Simulation summary

Formula & Space group & Functional & Result \\
\hline
Ba3Gd4O9 & R32 & r2SCAN meta-GGA & per-atom electron population of the occupied Ba(5p) states 5.9; band center ε_5p − E$_{VBM}$ of occupied Ba states -11.07 eV; per-atom electron population of the occupied Gd(5d) states 1.3; band center ε_5d − E$_{VBM}$ of occupied Gd states -1.93 eV; per-atom electron population of the occupied Gd(4f) states 7.1; band center ε_4f − E$_{VBM}$ of occupied Gd states -1.89 eV \\
LaPdGe & P$\bar{6}$m2 & r2SCAN meta-GGA & per-atom electron population of the occupied La(5d) states 2.0; occupied La 5d band center relative to the Fermi level -2.42 eV; per-atom electron population of the occupied La(4f) states 0.2; occupied La 4f band center relative to the Fermi level -1.62 eV; per-atom electron population of the occupied Pd(4d) states 9.2; occupied Pd 4d band center relative to the Fermi level -3.16 eV \\
NaCo(HCO2)3 & C2 & r2SCAN+U & per-atom electron population of the occupied Co(3d) states 7.2; band center ε_3d − E$_{VBM}$ of occupied Co states -2.13 eV; per-atom electron population of the occupied H(1s) states 0.8; band center ε_1s − E$_{VBM}$ of occupied H states -5.80 eV; per-atom electron population of the occupied C(2p) states 2.0; band center ε_2p − E$_{VBM}$ of occupied C states -6.34 eV \\
RbFeTeO$_{6}$ & P312 & r2SCAN+U & per-atom electron population of the occupied Rb(4p) states 6.0; band center ε_4p − E$_{VBM}$ of occupied Rb states -7.51 eV; per-atom electron population of the occupied Fe(3d) states 5.6; band center ε_3d − E$_{VBM}$ of occupied Fe states -4.87 eV; per-atom electron population of the occupied Te(5s) states 0.7; band center ε_5s − E$_{VBM}$ of occupied Te states -8.69 eV \\
CsK$_{2}$LiCl$_{4}$ & Cmcm & r2SCAN+rVV10 & per-atom electron population of the occupied Cs(5p) states 6.0; band center ε_5p − E$_{VBM}$ of occupied Cs states -6.04 eV; per-atom electron population of the occupied K(3p) states 6.0; band center ε_3p − E$_{VBM}$ of occupied K states -10.79 eV; per-atom electron population of the occupied Cl(3p) states 5.8; band center ε_3p − E$_{VBM}$ of occupied Cl states -0.68 eV \\
GdBiO2I2 & P4mm & r2SCAN+rVV10 & per-atom electron population of the occupied Bi(6p) states 1.5; band center ε_6p − E$_{VBM}$ of occupied Bi states -3.98 eV; per-atom electron population of the occupied O(2p) states 4.9; band center ε_2p − E$_{VBM}$ of occupied O states -3.20 eV; per-atom electron population of the occupied I(5p) states 5.3; band center ε_5p − E$_{VBM}$ of occupied I states -1.52 eV \\
BaCaLa$_{2}$Pt & P4/mmm & r2SCAN meta-GGA & per-atom electron population of the occupied Ba(5p) states 5.9; occupied Ba 5p band center relative to the Fermi level -14.49 eV; per-atom electron population of the occupied La(5d) states 2.3; occupied La 5d band center relative to the Fermi level -1.53 eV; per-atom electron population of the occupied La(4f) states 0.1; occupied La 4f band center relative to the Fermi level -2.16 eV \\
LaIrCuIn5 & Imm2 & r2SCAN meta-GGA & per-atom electron population of the occupied Cu(3d) states 9.7; occupied Cu 3d band center relative to the Fermi level -3.48 eV; per-atom electron population of the occupied In(5s) states 1.1; occupied In 5s band center relative to the Fermi level -6.02 eV; per-atom electron population of the occupied In(5p) states 2.1; occupied In 5p band center relative to the Fermi level -3.57 eV \\
Sc5ZrZn4 & P4/mmm & r2SCAN meta-GGA & per-atom electron population of the occupied Sc(3d) states 2.1; occupied Sc 3d band center relative to the Fermi level -1.42 eV; per-atom electron population of the occupied Zr(4d) states 3.3; occupied Zr 4d band center relative to the Fermi level -0.99 eV; per-atom electron population of the occupied Zn(3d) states 9.9; occupied Zn 3d band center relative to the Fermi level -7.23 eV \\
Sc2Ti2O5S2 & I4/mmm & r2SCAN meta-GGA & per-atom electron population of the occupied Sc(3d) states 1.4; band center ε_3d − E$_{VBM}$ of occupied Sc states -3.10 eV; per-atom electron population of the occupied Ti(3d) states 2.0; band center ε_3d − E$_{VBM}$ of occupied Ti states -5.46 eV; per-atom electron population of the occupied O(2p) states 4.9; band center ε_2p − E$_{VBM}$ of occupied O states -4.62 eV \\
Ca$_{7}$Sn$_{3}$N$_{2}$ & Cmmm & r2SCAN meta-GGA & per-atom electron population of the occupied Sn(5s) states 1.7; occupied Sn 5s band center relative to the Fermi level -7.24 eV; per-atom electron population of the occupied Sn(5p) states 3.9; occupied Sn 5p band center relative to the Fermi level -1.89 eV; per-atom electron population of the occupied N(2p) states 4.9; occupied N 2p band center relative to the Fermi level -2.18 eV \\
LaNi$_{3}$CuAl & P2/m & r2SCAN meta-GGA & per-atom electron population of the occupied La(5d) states 2.5; occupied La 5d band center relative to the Fermi level -2.79 eV; per-atom electron population of the occupied La(4f) states 0.2; occupied La 4f band center relative to the Fermi level -1.99 eV; per-atom electron population of the occupied Ni(3d) states 8.9; occupied Ni 3d band center relative to the Fermi level -1.84 eV \\
HfZr$_{2}$Mn$_{8}$Al & P3m1 & r2SCAN meta-GGA & per-atom electron population of the occupied Al(3p) states 2.7; occupied Al 3p band center relative to the Fermi level -3.02 eV \\
La$_{6}$CuAu$_{5}$ & Immm & r2SCAN meta-GGA & per-atom electron population of the occupied Au(5d) states 9.5; occupied Au 5d band center relative to the Fermi level -4.89 eV \\
AcV$_{3}$O$_{9}$ & C222$_{1}$ & r2SCAN meta-GGA & per-atom electron population of the occupied Ac(6d) states 0.9; band center ε_6d − E$_{VBM}$ of occupied Ac states -2.62 eV; per-atom electron population of the occupied Ac(5f) states 0.4; band center ε_5f − E$_{VBM}$ of occupied Ac states -1.96 eV; per-atom electron population of the occupied V(3d) states 2.9; band center ε_3d − E$_{VBM}$ of occupied V states -3.17 eV \\
Nb$_{5}$Ge$_{3}$C & P6$_{3}$/mcm & r2SCAN meta-GGA & per-atom electron population of the occupied C(2p) states 3.1; occupied C 2p band center relative to the Fermi level -4.37 eV \\